Within vdW-DF-cx, a neutral Sr_i center in IrSr5Ba4 in I4/mmm (30-atom cell, from the pure elements) (remark: doubtful: it includes the strain energy of another functional's geometry) is found to have a ΔE_f of 0.53 eV.